Calculated properties

MgRhP (P-62m) by r2SCAN → formation energy -0.81 eV/atom
CuCrO₃ (copper chromium oxide) (No. 2) by r2SCAN+U → formation energy -1.49 eV/atom
Li6CoO4 (P42/nmc) by r2SCAN+U → nearest neighbours (Li–O) 1.89 Å, nearest neighbours (Co–O) 1.99 Å
Ni-Pd-In compound NiPdIn₄ (No. 140) by r2SCAN → mean Bader basin volume (Ni) 14.5 Å³, mean Bader basin volume (Pd) 19.9 Å³, mean Bader basin volume (In) 20.9 Å³